We ran GGA-PBE on AlNbO₄ in P4̄m2 and found that its lowest q = 0 optical phonon frequency ν_opt (minus sign if imaginary) is 53.71 1/cm.

We ran PET-OMat-S (machine-learned potential) on ordered Sn₀.₁₂₅Ge₀.₁₂₅Si₀.₇₅ in R3m and found that its lowest q = 0 optical phonon frequency ν_opt (minus sign if imaginary) is 86.73 1/cm.

When MgO₆Si₂Zn in Cm is calculated with MACE-MPA-0 (machine-learned potential), the lowest q = 0 optical phonon frequency ν_opt (minus sign if imaginary) is -43.93 1/cm.

We ran r²SCAN on ordered K₀.₅Rb₀.₅Au in Fm3̄m and found that its lowest q = 0 optical phonon frequency ν_opt (minus sign if imaginary) is 35.13 1/cm.

We ran MACE-MPA-0 (machine-learned potential) on CoRuSn₂ in P6/mmm and found that its lowest q = 0 optical phonon frequency ν_opt (minus sign if imaginary) is -72.90 1/cm.

We ran GGA-PBE on ordered AlAs₀.₅Sb₀.₅ in R3m (uniaxial ε_[112̄0] = +3%, ε_⊥ = 0) and found that its lowest q = 0 optical phonon frequency ν_opt (minus sign if imaginary) is 60.52 1/cm.

When FeMn₂Si in Fm3̄m is calculated with GGA-PBE (remark: not the ground state), the lowest q = 0 optical phonon frequency ν_opt (minus sign if imaginary) is 250.4 1/cm.

We ran GGA-PBEsol on ordered Ge₀.₅Si₀.₅O₂ in C222₁ and found that its lowest q = 0 optical phonon frequency ν_opt (minus sign if imaginary) is 61.99 1/cm, its average high-frequency dielectric constant is 2.580 and its n_∞ (orientational average) is 1.606.

When HfS₄Sn in P4̄m2 is calculated with PET-MAD-S 1.6 (machine-learned potential), the lowest q = 0 optical phonon frequency ν_opt (minus sign if imaginary) is 51.94 1/cm.

We ran PET-OMat-S (machine-learned potential) on Fe₂Mn₂Ni₅Pt in P4mm and found that its lowest q = 0 optical phonon frequency ν_opt (minus sign if imaginary) is 55.81 1/cm.

When MoS₄Zr in P6̄m2 is calculated with GFN1-xTB (tight binding) (remark: doubtful: it relaxed to a cell whose proportions differ from the given one's by over 8%), the lowest q = 0 optical phonon frequency ν_opt (minus sign if imaginary) is 25.15 1/cm.

We ran GGA-PBEsol on FeSi-type RuSi in P213 (+3% biaxial strain in the (001) plane, other dimensions held) and found that its lowest q = 0 optical phonon frequency ν_opt (minus sign if imaginary) is 154.8 1/cm.

We ran GGA-PBE on PbCP2H5I3 in Amm2 and found that its lowest q = 0 optical phonon frequency ν_opt (minus sign if imaginary) is -762.2 1/cm.

When CuPt-ordered In₀.₅Ga₀.₅As in R3m ((0001) biaxial strain, ε = +2%) is calculated with GGA-PBEsol, the lowest q = 0 optical phonon frequency ν_opt (minus sign if imaginary) is 47.85 1/cm.

We ran PET-OMat-S (machine-learned potential) on PdIrAl4 in P4/mmm and found that its lowest q = 0 optical phonon frequency ν_opt (minus sign if imaginary) is 73.72 1/cm.

We ran r²SCAN on CuAu-I-type GaSb₀.₅As₀.₅ ((100) in-plane biaxial strain of +2.25%, no out-of-plane cell relaxation) and found that its lowest q = 0 optical phonon frequency ν_opt (minus sign if imaginary) is 70.63 1/cm.

When InAlN2 in I-42d (+2.4% biaxial strain in the (001) plane) is calculated with GGA-PBEsol, the lowest q = 0 optical phonon frequency ν_opt (minus sign if imaginary) is 150.7 1/cm.

We ran GGA-PBEsol on Mg₃P₂ in P3̄m1 ((0001) biaxial strain, ε = -1%) and found that its lowest q = 0 optical phonon frequency ν_opt (minus sign if imaginary) is 167.0 1/cm, its average high-frequency dielectric constant is 9.247 and its n_∞ (orientational average) is 3.041.

When CdLi₂Pd in Fm3̄m (keeping the Li₂PdAg lattice) is calculated with r²SCAN, the lowest q = 0 optical phonon frequency ν_opt (minus sign if imaginary) is 110.0 1/cm.

We ran EAM (force field) on TiW in Cmmm (uniaxial ε_[001] = +3.6%, ε_⊥ = 0) and found that its lowest q = 0 optical phonon frequency ν_opt (minus sign if imaginary) is 79.82 1/cm.

We ran PET-OMat-S+D3(BJ) (machine-learned potential) on S₅SeSn₃ in Cm and found that its lowest q = 0 optical phonon frequency ν_opt (minus sign if imaginary) is 50.44 1/cm.

We ran MACE-MPA-0 (machine-learned potential) on Ba2Sc4ZrNbO12 in Pm and found that its lowest q = 0 optical phonon frequency ν_opt (minus sign if imaginary) is 70.45 1/cm.

When O₈Si₂SnTi in Immm is calculated with GGA-PBE, the lowest q = 0 optical phonon frequency ν_opt (minus sign if imaginary) is 122.1 1/cm.

When Mo3Ni2Al4 in C222 is calculated with SevenNet-l3i5 (machine-learned potential), the lowest q = 0 optical phonon frequency ν_opt (minus sign if imaginary) is -95.98 1/cm.

When InN₅Sc₃Y in Cm is calculated with PET-OMAD-S+D3(BJ) (machine-learned potential), the lowest q = 0 optical phonon frequency ν_opt (minus sign if imaginary) is 136.2 1/cm.

We ran GGA-PBEsol on CdMg₂O₄Zn in Pm ((001) biaxial strain, ε = -2%) and found that its lowest q = 0 optical phonon frequency ν_opt (minus sign if imaginary) is 66.63 1/cm.

We ran r²SCAN on N₂SbTh₂ in I4/mmm ((001) biaxial strain, ε = -1%) and found that its lowest q = 0 optical phonon frequency ν_opt (minus sign if imaginary) is 65.23 1/cm.

We ran GFN1-xTB (tight binding) on hexagonal-diamond Ge in P63/mmc (+0.75% biaxial strain in the (0001) plane) and found that its lowest q = 0 optical phonon frequency ν_opt (minus sign if imaginary) is 49.69 1/cm.

We ran r²SCAN on L10 GaTi in P4/mmm ((001) in-plane biaxial strain of +2.4%, no out-of-plane cell relaxation) and found that its lowest q = 0 optical phonon frequency ν_opt (minus sign if imaginary) is 190.6 1/cm.

We ran LDA on CuGaSeTe in I2₁2₁2₁ ((001) biaxial strain, ε = +1%) and found that its lowest q = 0 optical phonon frequency ν_opt (minus sign if imaginary) is 59.37 1/cm.

We ran RPBE on α-AlLiO₂ (uniaxial ε_[0001] = -1.5%, ε_⊥ = 0) and found that its lowest q = 0 optical phonon frequency ν_opt (minus sign if imaginary) is 236.8 1/cm and its average high-frequency dielectric constant is 3.100.

We ran bond-order (force field) on wurtzite CdSe in P63mc (+3% uniaxial strain along [0001], other dimensions held) and found that its lowest q = 0 optical phonon frequency ν_opt (minus sign if imaginary) is 56.76 1/cm.